bare Cu(111), reaction Ru(dmpd)2 → Ru(dmpd)* + dmpd* (Ru(dmpd)2 = bis(2,4-dimethylpentadienyl)ruthenium) at a full inhibitor layer of butanethiol (bound by BuSH → C4H9S* + ½ H2; 6.1 per nm²), less one molecule per cell,, 1.48 nm² cell by rev-vdW-DF2//r2SCAN+rVV10 (remark: not checked against measurements; a surface atom is drawn up, over an unknown barrier; from a constrained structure, not a true saddle; its electronic state is in doubt) -> transition-state energy (relative to the separated reactants) 4.55 eV, activation barrier (from the adsorbed state) 5.08 eV, shift of the transition-state energy by the inhibitor (inhibited less uninhibited surface, each at its best site) 3.65 eV
clean Rh(111), inhibitor layer of aniline (bound by aniline → C6H6N* + ½ H2), surface cell area 0.99 nm² by r2SCAN+rVV10 (remark: this method missed its lab check on layers' densities and losses) -> reaction energy per added molecule (from 0 to 1 per nm²) -2.34 eV
TiN(100) (clean surface), reaction Cu(dmap)2 → Cu(dmap)* + dmap* (Cu(dmap)2 = bis(1-dimethylamino-2-propoxo)copper) at a full inhibitor layer of aniline (bound by aniline → C6H6N* + ½ H2; 4.5 per nm²), surface cell area 1.78 nm² by rev-vdW-DF2//r2SCAN+rVV10 (remark: not checked against measurements; a surface atom is drawn up, over an unknown barrier; from a constrained structure, not a true saddle) -> transition-state energy (relative to the separated reactants) 4.22 eV, shift of the transition-state energy by the inhibitor (inhibited less uninhibited surface, each at its best site) 7.56 eV
amorphous MoO₃ surface bearing 4.1 OH groups per square nanometer, a model of the native oxide on Mo metal, reaction O-H* + MoCl5 → O-MoCl4* + HCl at a full inhibitor layer of bis(dimethylamino)dimethylsilane (bound by SiMe2(NMe2)2 + H* → SiC4H12N* + C2H7N; 2.0 per nm²), surface cell area 1.46 nm² by rev-vdW-DF2//r2SCAN+rVV10 (remark: not checked against measurements; a structure isn't fully relaxed; from a constrained structure, not a true saddle; its electronic state is in doubt; one patch of a glass that a learned potential made) -> activation barrier (from the adsorbed state) 0.63 eV